Simulation summary

Crystal  Case  Method  sum of atomic spin populations over the first reactant
gas-phase abstraction TS connecting the reactants RuCl4 + CH3 to the products RuCl3 + CH3Cl  reaction path with spin multiplicity 2  ωB97X-D3(BJ)  1.03